| Formula | Space group | Case | Method | Remark | Result |
|---|---|---|---|---|---|
| tetragonal ordered AuIn<sub>0.5</sub>Al<sub>1.5</sub> | No. 115 | magnesium substituting for indium (Mg<sub>In</sub>), 1/4 substitution | HSE06 hybrid DFT | - | DOS within ~0.4 eV of E<sub>F</sub> 0.269 states/eV per atom |
| LaTaO4 | Cmc21 | Ir substituting for Ta, 1 in 4 | r2SCAN meta-GGA | doubtful: two programs disagree under PBEsol | largest atomic spin magnetic moment 0.904 μB |
| tetragonal AuAg<sub>2</sub>In | No. 139 | magnesium substituting for silver (Mg<sub>Ag</sub>), 1/18 substitution | r2SCAN meta-GGA | doubtful | ΔE<sub>sub</sub> -0.6 eV |
| monoclinic MnFe<sub>3</sub>CoPd<sub>2</sub>Ni | No. 12 | - | BEEF-vdW | - | magnetic moment 1.8 μB/atom |